crystal  space group  method  remark  result
HoIn<sub>3</sub>  Pm-3m  r2SCAN  -  highest phonon frequency ω<sub>max</sub> 149 cm^-1; phonon band center 95 cm^-1; first-moment Debye temperature 182 K; widest phononic band gap 0 cm^-1; vibrational zero-point energy 17.7 meV per atom; c<sub>V</sub>(298 K) 0.192 J/g·K
ZnV<sub>3</sub>O<sub>7</sub>  P-1  r2SCAN+U  -  highest phonon frequency ω<sub>max</sub> 747 cm^-1; frequency of the uppermost LO branch as q → 0 742 cm^-1; phonon band center 382 cm^-1; first-moment Debye temperature 734 K; widest phononic band gap 0 cm^-1; vibrational zero-point energy 71.1 meV per atom
WAlB  Cmcm  r2SCAN  -  highest phonon frequency ω<sub>max</sub> 778 cm^-1; phonon band center 357 cm^-1; first-moment Debye temperature 684 K; widest phononic band gap 34 cm^-1; vibrational zero-point energy 66.3 meV per atom; c<sub>V</sub>(298 K) 0.259 J/g·K
TiAsTe  Immm  r2SCAN  may be too low, without LO-TO splitting  highest phonon frequency ω<sub>max</sub> 297 cm^-1
Ca8PtN4  F-43m  r2SCAN  -  highest phonon frequency ω<sub>max</sub> 484 cm^-1; phonon band center 232 cm^-1; first-moment Debye temperature 446 K; widest phononic band gap 22 cm^-1; vibrational zero-point energy 43.2 meV per atom; c<sub>V</sub>(298 K) 0.502 J/g·K
Mn-cordierite (Mn<sub>2</sub>Al<sub>4</sub>Si<sub>5</sub>O<sub>18</sub>)  -  r2SCAN+U  -  highest phonon frequency ω<sub>max</sub> 1225 cm^-1; frequency of the uppermost LO branch as q → 0 1225 cm^-1; phonon band center 503 cm^-1; first-moment Debye temperature 966 K; widest phononic band gap 86 cm^-1; vibrational zero-point energy 93.6 meV per atom
Co<sub>2</sub>(OH)<sub>3</sub>Br  C2/m  r2SCAN+U  -  highest phonon frequency ω<sub>max</sub> 3723 cm^-1; frequency of the uppermost LO branch as q → 0 3723 cm^-1; phonon band center 751 cm^-1; first-moment Debye temperature 1441 K; widest phononic band gap 2804 cm^-1; vibrational zero-point energy 139.7 meV per atom
Ti<sub>8</sub>GeSi<sub>7</sub>  P-1  r2SCAN  -  highest phonon frequency ω<sub>max</sub> 465 cm^-1; phonon band center 285 cm^-1; first-moment Debye temperature 547 K; widest phononic band gap 11 cm^-1; vibrational zero-point energy 53.1 meV per atom; c<sub>V</sub>(298 K) 0.518 J/g·K
AlCrO<sub>3</sub>  R-3  r2SCAN+U  -  highest phonon frequency ω<sub>max</sub> 801 cm^-1; frequency of the uppermost LO branch as q → 0 788 cm^-1; phonon band center 463 cm^-1; first-moment Debye temperature 887 K; widest phononic band gap 0 cm^-1; vibrational zero-point energy 86.0 meV per atom
PbZrO<sub>3</sub>  P2<sub>1</sub>/c  r2SCAN  -  highest phonon frequency ω<sub>max</sub> 703 cm^-1; phonon band center 286 cm^-1; first-moment Debye temperature 549 K; widest phononic band gap 0 cm^-1; vibrational zero-point energy 53.2 meV per atom; c<sub>V</sub>(298 K) 0.298 J/g·K
YZr<sub>2</sub>F<sub>11</sub>  Ibam  r2SCAN  -  highest phonon frequency ω<sub>max</sub> 668 cm^-1; frequency of the uppermost LO branch as q → 0 664 cm^-1; phonon band center 280 cm^-1; first-moment Debye temperature 538 K; widest phononic band gap 52 cm^-1; vibrational zero-point energy 52.2 meV per atom
SnNbMoO<sub>6</sub>  P4<sub>2</sub>nm  r2SCAN+U  -  highest phonon frequency ω<sub>max</sub> 786 cm^-1; phonon band center 374 cm^-1; first-moment Debye temperature 717 K; widest phononic band gap 21 cm^-1; vibrational zero-point energy 69.5 meV per atom; c<sub>V</sub>(298 K) 0.418 J/g·K